Computed values

r²SCAN + T-matrix and Boltzmann transport run on aluminium nitride (AlN), boron-for-nitrogen substitution, B relaxed into a vacancy–B_i-like complex with q = +4, phonon–electron scattering omitted, directional avg. (remark: this method missed its lab check on dopants that give free carriers; the defect's scattering is probably a little low) finished: lattice heat conductivity for 1 × 10¹⁷ defects per cubic centimetre at room temperature = 343 W/m-K, lattice thermal conductivity at room temperature for a defect concentration of 1 × 10¹⁸ cm⁻³ = 329 W/m-K, k_L (300 K, defect conc. 1e19 cm⁻³) = 250 W/m-K, phononic thermal conductivity at room temperature with 1 × 10²⁰ defects per cubic centimeter = 111 W/m-K, phonon thermal conductivity at room temperature and a defect density of 1 × 10²¹ cm⁻³ = 36.1 W/m-K